Q: What does PBEsol on HSE06 geometries give for interstitial N in wurtzite GaN in P63mc (charge +1, spin 1, about Cs symmetry, nucleus: Ga with 4 N at 1.90 to 1.96 Å, 1.96 Å from the atom with the most spin, mean of 3 alike)?
A: The e²qQ/h for ⁶⁹Ga is 44.2 MHz and the spin density integrated over the atom's Voronoi cell is 0.039 electrons.

Task: estimate the DFT-HSE06 result for fluorine substituting for oxygen complexed with nitrogen substituting for oxygen in beta-gallium oxide (charge +1, spin 1/2, on the O site with 3 Ga at a mean 1.91 Å and the O site with 3 Ga at a mean 1.87 Å, about C1 symmetry, nucleus: Ga with 1 N at 1.93 Å and 4 O at 1.94 to 2.08 Å, 1.93 Å from the atom with the most spin) (remark: the sign means little, as η is near 1).
Answer: e²qQ/h for ⁶⁹Ga -38.3 MHz and η_EFG 0.90